crystal  case  method  length of the breaking Zr–Cl bond [angstrom]  Mayer bond order of the breaking Zr–Cl bond  length of the breaking H–I bond [angstrom]  Mayer bond order of the breaking H–I bond  r_Zr–I (forming bond) [angstrom]  Mayer bond order between the bond-forming Zr and I atoms
transition state for conversion of ZrClI3 and HI into ZrI4 and HCl by homogeneous vapor-phase protonolysis  via the spin-singlet route  ωB97X-D3(BJ)  2.53  0.68  1.83  0.53  2.94  0.62